{"formula": "F on O's site in a stack of monoclinic HfO2(010) between TiN(001) electrodes", "case": "9.9 Å from the electrode's outer plane at interface 1, in the monoclinic HfO2, at a site bonded to 3 Hf, 9.4×10¹³ per cm²", "xc": "LAK", "remark": "one site in one model; not checked against measurements", "E_f at the electrode's E_F (F2 and O2 molecule references) [eV]": 1.03}
{"formula": "O vacancy in an m-ZrO2(010) stack contacted on both sides by TiN(001) electrodes", "case": "N = 9.2×10¹³ cm⁻², 2.0 Å from the electrode's outermost plane at interface 1, site with 1 Ti and 2 Zr bonds", "xc": "DFT-r2SCAN", "remark": "one site in one model; not checked against measurements", "formation energy with E_F at the electrode Fermi level, relative to O2 molecules [eV]": 6.11, "oxygen scavenging energy of this site, with the O filling an existing N vacancy of the electrode (negative = favorable) [eV]": 1.54, "ΔE(O: this site → nearer interface), negative if favorable [eV]": 0.58}